DFT results

With PBEsol, we obtain for Ba2TiMoS6 (P-3m1) (remark: doubtful) a spin polarization ratio near the Fermi energy of 22.47 % and a max. atomic spin moment ms of 0.265 μ_B.

Calculations on cubic SrRuO3 (Pm-3m) with AM05 yield a spin polarization ratio near the Fermi energy of 10.77 %.

With PBEsol, we obtain for DyNbS4 (I-4m2) (3 GPa) a spin polarization ratio near the Fermi energy of -94.34 % and a max. atomic spin moment ms of 4.799 μ_B.

With PBEsol, we obtain for Ca2O6RuTi (P4/mmm) (remark: doubtful) a spin polarization ratio near the Fermi energy of 24.56 % and a max. atomic spin moment ms of 0.487 μ_B.